DFT (r2SCAN) predicts that orthorhombic W4Mn3Cr5Ge2Si2 (Fmm2) has a mean Cr–neighbor distance (14 nearest neighbors) of 2.762 Å. DFT (PBEsol) predicts that monoclinic Nb4Cr2RuPd (Pm) has a mean Cr–neighbor distance (14 nearest neighbors) of 2.880 Å and a mean Nb–neighbor distance (14 nearest neighbors) of 2.889 Å.